First-principles data

full-Heusler MnCo2Ge, -1.6% biaxial strain in the (001) plane / TASK / electronic density of states near the Fermi level (within about 0.2 eV) 0.407 states/eV per atom / average electron speed at the Fermi level 4.845 10⁵ m/s / spin polarization near the Fermi level 15.85 % / maximum spin magnetic moment on a single atom 3.493 μ_B [lab value: unstrained MnCo2Ge (L21, Fm-3m): ordered moment 3.6 μB (for Mn)]
B19 WIr in Pmma, +2.25% shear strain between [001] and [100] / BEEF-vdW / electronic density of states near the Fermi level (within about 0.2 eV) 0.654 states/eV per atom / average electron speed at the Fermi level 5.220 10⁵ m/s / E_strain 3.967 meV atom⁻¹ / shearing stress 3.708 GPa
BaAg2ZnSb in Imm2 / r2SCAN+SOC / electronic density of states near the Fermi level (within about 0.2 eV) 0.288 states/eV per atom
NiCu2In3 in P3m1 / r²SCAN / electronic density of states near the Fermi level (within about 0.2 eV) 0.331 states/eV per atom